According to r²SCAN with spin–orbit coupling, Y2Se2S (space group Immm, no. 71) has a valence spin splitting of 0.00 meV, a valence spin splitting coefficient α of 0.00 eV Å, a conduction spin splitting of 0.00 meV and a conduction spin splitting coefficient α of 0.00 eV Å.
According to r²SCAN with spin–orbit coupling, TlSrScCl6 (space group P-31c, no. 163) has a valence spin splitting of 0.00 meV, a valence spin splitting coefficient α of 0.00 eV Å, a conduction spin splitting of 0.00 meV and a conduction spin splitting coefficient α of 0.00 eV Å.
At the r²SCAN with spin–orbit coupling level, Ba2MgAs2 (space group Ibam, no. 72) shows a valence spin splitting of 0.00 meV, a valence spin splitting coefficient α of 0.00 eV Å, a conduction spin splitting of 0.00 meV and a conduction spin splitting coefficient α of 0.00 eV Å.
According to r²SCAN with spin–orbit coupling, TlZnSbF6 (space group P3, no. 143) has a valence spin splitting of 5 meV and a conduction spin splitting of 130 meV.
At the r²SCAN with spin–orbit coupling level, BiAl2Se4 (space group P4/nnc) shows a valence spin splitting of 0.00 meV, a valence spin splitting coefficient α of 0.00 eV Å, a conduction spin splitting of 0.00 meV and a conduction spin splitting coefficient α of 0.00 eV Å.
At the r²SCAN with spin–orbit coupling level, α-HfNBr shows a valence spin splitting of 0.00 meV, a valence spin splitting coefficient α of 0.00 eV Å, a conduction spin splitting of 0.00 meV and a conduction spin splitting coefficient α of 0.00 eV Å.
At the r²SCAN with spin–orbit coupling level, RbLiCdCl4 (space group P21/m, no. 11) shows a valence spin splitting of 0.00 meV, a valence spin splitting coefficient α of 0.00 eV Å, a conduction spin splitting of 0.00 meV and a conduction spin splitting coefficient α of 0.00 eV Å.
At the r²SCAN with spin–orbit coupling level, Na3SbO(PO4)2 (space group P212121, no. 19) shows a valence spin splitting of 0.00 meV and a conduction spin splitting of 0.00 meV.
According to r²SCAN with spin–orbit coupling, RbLuTe2 (space group P63/mmc, no. 194) has a valence spin splitting of 0.00 meV, a valence spin splitting coefficient α of 0.00 eV Å, a conduction spin splitting of 0.00 meV and a conduction spin splitting coefficient α of 0.00 eV Å.
At the r²SCAN with spin–orbit coupling level, monazite-type CaSO4 (space group P21/c) shows a valence spin splitting of 0.00 meV, a valence spin splitting coefficient α of 0.00 eV Å, a conduction spin splitting of 0.00 meV and a conduction spin splitting coefficient α of 0.00 eV Å.
At the r²SCAN with spin–orbit coupling level, SrHI (space group P4/nmm, no. 129) shows a valence spin splitting of 0.00 meV, a valence spin splitting coefficient α of 0.00 eV Å, a conduction spin splitting of 0.00 meV and a conduction spin splitting coefficient α of 0.00 eV Å.
According to r²SCAN with spin–orbit coupling, CsCuHgS2 (space group P2/c) has a valence spin splitting of 0.00 meV, a valence spin splitting coefficient α of 0.00 eV Å, a conduction spin splitting of 0.00 meV and a conduction spin splitting coefficient α of 0.00 eV Å.
At the r²SCAN with spin–orbit coupling level, C6H10NO5P (space group P-1, no. 2) shows a valence spin splitting of 0.00 meV, a valence spin splitting coefficient α of 0.00 eV Å, a conduction spin splitting of 0.00 meV and a conduction spin splitting coefficient α of 0.00 eV Å.
At the r²SCAN with spin–orbit coupling level, PbIBr (space group P3m1, no. 156) shows a valence spin splitting of 25 meV, a valence spin splitting coefficient α of 0.38 eV Å, a conduction spin splitting of 38 meV and a conduction spin splitting coefficient α of 0.65 eV Å.
According to r²SCAN with spin–orbit coupling, FrNaCl2 (space group P4/nmm, no. 129) has a valence spin splitting of 0.00 meV, a valence spin splitting coefficient α of 0.00 eV Å, a conduction spin splitting of 0.00 meV and a conduction spin splitting coefficient α of 0.00 eV Å.
At the r²SCAN with spin–orbit coupling level, CsMgScF6 (space group Imma, no. 74) shows a valence spin splitting of 0.00 meV, a valence spin splitting coefficient α of 0.00 eV Å, a conduction spin splitting of 0.00 meV and a conduction spin splitting coefficient α of 0.00 eV Å.
According to r²SCAN with spin–orbit coupling, BaSr4Cu2N4 (space group P4/ncc, no. 130) has a valence spin splitting of 0.00 meV, a valence spin splitting coefficient α of 0.00 eV Å, a conduction spin splitting of 0.00 meV and a conduction spin splitting coefficient α of 0.00 eV Å.
At the r²SCAN with spin–orbit coupling level, ordered Sn0.5Ge0.5S (space group Pm, no. 6) shows a valence spin splitting of 15 meV, a conduction spin splitting of 0.00 meV and a conduction spin splitting coefficient α of 0.17 eV Å.
According to r²SCAN with spin–orbit coupling, FeMo2Se4 (space group P-1, no. 2) has a valence spin splitting of 0.00 meV, a valence spin splitting coefficient α of 0.00 eV Å, a conduction spin splitting of 0.00 meV and a conduction spin splitting coefficient α of 0.00 eV Å.
According to r²SCAN with spin–orbit coupling, AgBSe2 (space group P21, no. 4) has a valence spin splitting of 36 meV, a valence spin splitting coefficient α of 0.26 eV Å and a conduction spin splitting of 14 meV.
According to r²SCAN with spin–orbit coupling, C12H10Cl2HgN4 (space group P-1) has a valence spin splitting of 0.00 meV, a valence spin splitting coefficient α of 0.00 eV Å, a conduction spin splitting of 0.00 meV and a conduction spin splitting coefficient α of 0.00 eV Å.
According to r²SCAN with spin–orbit coupling, C13H10CrO5S (space group P-1) has a valence spin splitting of 0.00 meV, a valence spin splitting coefficient α of 0.00 eV Å, a conduction spin splitting of 0.00 meV and a conduction spin splitting coefficient α of 0.00 eV Å.
According to r²SCAN with spin–orbit coupling, LaGaSe3 (space group C2/m) has a valence spin splitting of 0.00 meV, a valence spin splitting coefficient α of 0.00 eV Å, a conduction spin splitting of 0.00 meV and a conduction spin splitting coefficient α of 0.00 eV Å.
According to r²SCAN with spin–orbit coupling, SrPa2N4 (space group Cmcm, no. 63) has a valence spin splitting of 0.00 meV, a valence spin splitting coefficient α of 0.00 eV Å, a conduction spin splitting of 0.00 meV and a conduction spin splitting coefficient α of 0.00 eV Å.
At the r²SCAN with spin–orbit coupling level, C13H14OS (space group P-1, no. 2) shows a valence spin splitting of 0.00 meV, a valence spin splitting coefficient α of 0.00 eV Å, a conduction spin splitting of 0.00 meV and a conduction spin splitting coefficient α of 0.00 eV Å.
At the r²SCAN with spin–orbit coupling level, C11H12NO5P (space group P21) shows a valence spin splitting of 0.00 meV and a conduction spin splitting of 0.00 meV.
At the r²SCAN with spin–orbit coupling level, RbPbPS4 (space group Pnma) shows a valence spin splitting of 0.00 meV, a valence spin splitting coefficient α of 0.00 eV Å, a conduction spin splitting of 0.00 meV and a conduction spin splitting coefficient α of 0.00 eV Å.
At the r²SCAN with spin–orbit coupling level, tetragonal SrTiO3 (space group I4/mcm, no. 140) shows a valence spin splitting of 0.00 meV, a valence spin splitting coefficient α of 0.00 eV Å, a conduction spin splitting of 0.00 meV and a conduction spin splitting coefficient α of 0.00 eV Å.
According to r²SCAN with spin–orbit coupling, C13H10CdFNO5 (space group P-1, no. 2) has a valence spin splitting of 0.00 meV, a valence spin splitting coefficient α of 0.00 eV Å, a conduction spin splitting of 0.00 meV and a conduction spin splitting coefficient α of 0.00 eV Å.
At the r²SCAN with spin–orbit coupling level, Ba2BiGa11O20 (space group Cm, no. 8) shows a valence spin splitting of 9 meV, a valence spin splitting coefficient α of 0.06 eV Å, a conduction spin splitting of 190 meV and a conduction spin splitting coefficient α of 1.3 eV Å.
At the r²SCAN with spin–orbit coupling level, CoC6N6H3 (space group P-31m, no. 162) shows a valence spin splitting of 0.00 meV, a valence spin splitting coefficient α of 0.00 eV Å, a conduction spin splitting of 0.00 meV and a conduction spin splitting coefficient α of 0.00 eV Å.
At the r²SCAN with spin–orbit coupling level, C10H9N (space group P21/c, no. 14) shows a valence spin splitting of 0.00 meV, a valence spin splitting coefficient α of 0.00 eV Å, a conduction spin splitting of 0.00 meV and a conduction spin splitting coefficient α of 0.00 eV Å.